Calculations on RaHfS3 (Pnma) with r²SCAN+rVV10 yield a lowest optical vibration at Γ of 41 cm⁻¹, a highest vibration at Γ, with the longitudinal shift of 361 cm⁻¹ and a mean frequency of the polar vibrations of 105 cm⁻¹.

Calculations on rhombohedral Ge2TeI2 (R-3m) with r²SCAN+rVV10 yield a lowest optical vibration at Γ of -38 cm⁻¹ and a highest vibration at Γ, with the longitudinal shift of 178 cm⁻¹.

With r²SCAN+rVV10, we obtain for thallium indium disulfide-II a lowest optical vibration at Γ of 46 cm⁻¹ and a highest vibration at Γ, with the longitudinal shift of 289 cm⁻¹.

With r²SCAN+rVV10, we obtain for beta-gallium selenide a lowest optical vibration at Γ of 18 cm⁻¹, a highest vibration at Γ, with the longitudinal shift of 310 cm⁻¹ and a least principal static permittivity of 5.98.

With r²SCAN+rVV10, we obtain for monoclinic dithallium tritelluride (C2/c) a lowest optical vibration at Γ of 21 cm⁻¹ and a highest vibration at Γ, with the longitudinal shift of 147 cm⁻¹.

With r²SCAN+rVV10, we obtain for orthorhombic LiH2SeI (Pmma) a lowest optical vibration at Γ of 43 cm⁻¹ and a highest vibration at Γ, with the longitudinal shift of 2313 cm⁻¹.

Calculations on guanajuatite (bismuth selenide) with r²SCAN+rVV10 yield a lowest optical vibration at Γ of 13 cm⁻¹, a highest vibration at Γ, with the longitudinal shift of 193 cm⁻¹ and a mean frequency of the polar vibrations of 60 cm⁻¹.

Calculations on PbTeO3 (P21/m) with r²SCAN+rVV10 yield a lowest optical vibration at Γ of 38 cm⁻¹ and a highest vibration at Γ, with the longitudinal shift of 747 cm⁻¹.

Calculations on Li3AlAs2 (Ibam) with r²SCAN+rVV10 yield a lowest optical vibration at Γ of 53 cm⁻¹ and a highest vibration at Γ, with the longitudinal shift of 487 cm⁻¹.

Calculations on TlTaBr5Cl3 (P1) with r²SCAN+rVV10 yield a lowest optical vibration at Γ of 22 cm⁻¹ and a highest vibration at Γ, with the longitudinal shift of 376 cm⁻¹.

With r²SCAN+rVV10, we obtain for monoclinic InMoO4 (C2/m) a lowest optical vibration at Γ of 46 cm⁻¹, a highest vibration at Γ, with the longitudinal shift of 858 cm⁻¹ and a mean frequency of the polar vibrations of 53 cm⁻¹.

Calculations on monoclinic scandium carbodiimide (C2/m) with r²SCAN+rVV10 yield a lowest optical vibration at Γ of 141 cm⁻¹ and a highest vibration at Γ, with the longitudinal shift of 2271 cm⁻¹.